First-principles data

Task: estimate the vdW-DF-C09 result for Ta2TiNb3Pt2 (C2) (remark: doubtful: it includes the strain energy of another functional's geometry).
Answer: mixing energy relative to Ta3Nb3Pt2 and Ti3Nb3Pt2 in the R32 structure -10.17 meV/atom